Computed values

A Zn atom (bonded to 3 O; to 4 O without the defect; 1.67 Å from the defect) at an O vacancy (charge 0; the missing O was bonded to 1 Ga and 2 Zn; nearest metals Ga at 1.6 Å, Zn at 1.7 Å, Zn at 1.7 Å, Zn at 3.0 Å and Zn at 3.2 Å) in non-crystalline In–Ga–Zn oxide with [In]:[Ga]:[Zn] = 5:1:3 was studied in r2SCAN (remark: not checked against measurements; a learned potential made the glass; with the core hole its sign may differ), where its initial-state Zn 1s binding-energy shift (relative to its element's mean in the defect-free film) equals 0.77 eV and its initial-state Zn 1s binding-energy shift (relative to the same atom without the defect) equals 0.91 eV.

An Al atom (bonded to 6 O at 1.87 to 2.09 Å; bonded to the added O; 3.3 Å into the amorphous Al2O3 from the electrode's outer plane) at interstitial O (3.5 Å into the amorphous Al2O3 from the electrode's outer plane) in a stack of Mo(110)/a-Al₂O₃/Mo(110) stack with 6.2 extra O atoms per nm² was studied in PBEsol ΔSCF on r2SCAN geometries (remark: atoms' shifts narrowly missed their lab check; one small model of the interface; the stack has a lower, rebuilt form; includes a wider rearrangement of the stack; the shift's zero is unsure by a few tenths of an eV; the frozen core made Al's shifts 12% off in test molecules), where its core-level Al 2p binding-energy shift (relative to the mean line 3 to 5.5 Å from the metal in the amorphous Al2O3 without the defect) equals -0.20 eV, its initial-state part of the Al 2p shift (relative to the mean line 3 to 5.5 Å from the metal in the amorphous Al2O3 without the defect) equals -0.03 eV and its final-state (screening) part of the Al 2p shift (relative to the mean line 3 to 5.5 Å from the metal in the amorphous Al2O3 without the defect) equals -0.17 eV.

A Mg_Ga center in α-GaN (global-minimum configuration found for each charge state) was studied in HSE06 (remark: unreliable, as a carrier is only weakly bound; not checked against measurements), where its slope of the formation energy with tensile biaxial strain in the (001) plane (charge 0) equals -38 meV/%, its slope of the formation energy with tensile strain under uniaxial stress along [100] (charge 0, minimum over orientations) equals -46 meV/% and its slope of the formation energy with tensile strain under uniaxial stress along [100] (charge 0, maximum over orientations) equals 14 meV/%.

Al on Nb's site paired with one Nb vacancy in Al3Nb in I4/mmm (D022 structure) was studied in PBEsol (remark: the same calculation in r2SCAN missed its lab check on diffusion in compounds), where its migration barrier (in the basal plane) equals 4.53 eV, its activation energy of diffusion, formation plus migration (in the basal plane, stoichiometric crystal at 300 °C) equals 8.79 eV, its migration barrier counted from the lowest metastable state on its path (in the basal plane) equals 4.38 eV, its migration barrier (along c) equals 5.52 eV, its activation energy of diffusion, formation plus migration (along c, stoichiometric crystal at 300 °C) equals 9.77 eV and its migration barrier counted from the lowest metastable state on its path (along c) equals 5.24 eV.